Task: estimate the DFT-r2SCAN result for Y2SbTe in P4/mmm.
Answer: resistivity at 300 K 23.8 μΩ cm